A surface Ir atom (bonded to 9 Ir, and to Br of the adsorbate; 1.2 Å below the adsorbate-free surface's top heavy atom; one of 4 alike) beside reacted SiBr4 (split into Br2Si (on Ir and O) and 2 × Br (on Ir)) on Ir(111) slab with a p(2×2) array of O adatoms in threefold fcc positions (¼ monolayer) (coverage = 0.98/nm2) was studied in RPBE ΔSCF on r²SCAN+rVV10 geometries (remark: its lab check passed, but had no case like this; other products may be lower), where its Ir 4f7/2 binding energy (referenced to the Fermi level, calibrated to one measured line) equals 60.33 eV and its ΔBE(Ir 4f7/2) vs. the substrate peak equals -0.48 eV.